Pb3SnSe3Te [P4mm], (110) surface, 6.3 Å film | WC | ionization energy 4.03 eV
CsH [P63/mmc], (10-10) face, 11.2 Å thick film | r2SCAN | ionization energy 2.31 eV
NdSF [P4/nmm], (100) face, 9.7 Å thick film | r2SCAN | ionization energy 5.88 eV
BeZnGe2As4 [I-4], (100) surface, 8.3 Å film | SOGGA | ionization energy 4.87 eV
SrAl2Te4, (100) film, about 12 Å thick (on the ordered crystal's own axes), with S for the outermost Te | HSEsol | ionization energy 5.80 eV
RbHS [P21/m], (010) face, 15.1 Å thick film | HSE06 | ionization energy 5.33 eV
SrHN [Cmcm], (001) surface, 8.1 Å film | HSE06 | ionization energy 3.19 eV
RbAgO2 [Cmcm], (100) face, 9.3 Å thick film | PBEsol | ionization energy 3.84 eV
NaHF2 [Pnnm], (001) face, 5.2 Å thick film | SCAN | ionization energy 8.24 eV
KLi2SbSe4 [I-42m], (100) surface, 3.5 Å film | HSE12 | ionization energy 6.57 eV
CdHg4SSe4 [I-4m2], (100) face, 8.6 Å thick film | HSE06 | ionization energy 5.96 eV
InGa4As5 [Cm], (010) surface, 8.1 Å film | HSE12s | ionization energy 5.46 eV
ZrS2Br2, neutral S-on-Br antisite in a sheet, 30-atom cell | r2SCAN (remark: doubtful) | ionization energy 6.35 eV
CuC3NH4I, two-dimensional (2D) nanosheet | LDA | ionization energy 4.67 eV
AsO2, bromine-for-oxygen substitution (site 1 of 3) in a sheet, substituted fraction x = 1/16 | PBEsol (remark: doubtful) | ionization energy 6.32 eV
Pb4CdS3Se2 [I4mm], (100) face, 4.2 Å thick film | WC | ionization energy 5.00 eV
Sn2S3Se [Cm], two-dimensional (2D) nanosheet, 1 monolayer | HSE06@PBE (remark: doubtful) | ionization energy 6.96 eV
NH4At [P-43m], (110) surface, 9.2 Å film | r2SCAN+D3(BJ) | ionization energy 5.04 eV
Mo2S2SeTe [Cm], two-dimensional (2D) nanosheet, number of layers: 2 | r2SCAN+D3(BJ) (remark: doubtful) | ionization energy 5.75 eV
Nd2CN2O2 [P-3m1], (11-20) face, 3.8 Å thick film | PBEsol | ionization energy 3.40 eV
MgZn2N2 [P-3m1], (11-20) face, 8.3 Å thick film | r2SCAN+D3(BJ) | ionization energy 4.82 eV
NaP [P212121], (001) face, 15.1 Å thick film | PBEsol | ionization energy 2.60 eV
NiGaO3, (001) film, about 9 Å thick ({0001} on the underlying hexagonal axes), with In for the outermost Ga | HSE06 | ionization energy 5.12 eV
Ca2MgS3 [Immm], (001) surface, 11.6 Å film | LDA | ionization energy 4.55 eV